r2SCAN meta-GGA run on Pt4Ag3Sn (space group I4/mmm), +1.2% biaxial strain in the (110) plane finished: volume = 16.7 Å³ per atom
DFT (PBEsol) run on NbMoPt6 (space group P4/mmm) finished: lattice constant a = 3.940 Å, lattice constant c = 7.868 Å, density = 18.48 g/cm³, mean distance to the nearest neighbour = 2.782 Å, shortest distance from Nb to its first shell of neighbours = 2.781 Å, longest distance from Nb to its first shell of neighbours = 2.786 Å